Cd-site Ga (GaCd) (site 2 of 2) in ordered Cd0.4Zn0.6Te (space group Cm) (on 1 of 6 sublattice sites) was studied in LDA (remark: doubtful: it includes the strain energy of another functional's geometry), where its substitution energy equals 1.00 eV. Within PET-MAD-S 1.6 (machine-learned potential), Sc-site Hf (HfSc) (next to 10 In and 2 Sc) in In7 Sc3 (space group P-1) (on 1 of 9 sublattice sites) is found to have a substitution energy of 0.69 eV.